| Formula | Space group | Case | Theory | Nearest-neighbour Ba–N distance, charge state 0 [angstrom] | off-centre displacement of the Ba atom at charge 0 [angstrom] | Nearest-neighbour Ba–N distance, charge state -1 [angstrom] | off-centre displacement of the Ba atom at charge -1 [angstrom] |
|---|---|---|---|---|---|---|---|
| YAl3N4 | Cm | Ba on Al's site, an ordered alloy, on the 2a site with 4 N neighbours at a mean 1.96 Å | r²SCAN | 2.48 | 0.17 | 2.50 | 0.11 |